Calculations on the Ti–F complex (Ti_Hf–F_O) in monoclinic hafnium(IV) oxide (charge -1, spin 1, on the O site with 3 Hf at a mean 2.08 Å, about C1 symmetry, nucleus: O with 3 Hf at 2.10 to 2.19 Å and 1 Ti at 2.23 Å, 2.23 Å from the atom with the most spin) with HSE06 (remark: the sign means little, as η is near 1) yield an oxygen-17 quadrupole coupling constant (QCC) of 0.65 MHz and an EFG asymmetry parameter η of 0.99.
Calculations on Y on Al's site next to interstitial O in alpha-Al2O3 in R-3c (charge -1, spin 1/2, about C1 symmetry, nucleus: O with 2 Al at 1.85 Å, 1 O at 1.86 Å and 1 Y at 2.18 Å, part of the defect, 1.86 Å from the atom with the most spin) with r2SCAN on HSE06 geometries (remark: this charge is never the stable one) yield an oxygen-17 quadrupole coupling constant (QCC) of -5.51 MHz and a net unpaired spin inside the atomic Voronoi polyhedron of 0.425 electrons.
Calculations on the Ti–Hf complex (Ti_Zr–Hf_Zr) in monoclinic zirconium(IV) oxide (charge -2, spin 1, about C1 symmetry, nucleus: O with 2 Zr at 1.98 to 2.06 Å and 1 Ti at 2.15 Å, 2.15 Å from the atom with the most spin) with r2SCAN on HSE06 geometries yield an oxygen-17 quadrupole coupling constant (QCC) of -0.63 MHz and a net unpaired spin inside the atomic Voronoi polyhedron of 0.037 electrons.